ZnGa2GeN4 (Pmn21, #31) (element: Ge) was studied in r²SCAN+rVV10, harmonic, where its RMS displacement of Ge along one axis at 298 K (r2SCAN+rVV10) equals 0.053 Å.
Within r²SCAN+rVV10, harmonic, ZnAl2GeN4 (Pmn21, #31) (element: Ge) is found to have an RMS displacement of Ge along one axis at 298 K (r2SCAN+rVV10) of 0.052 Å.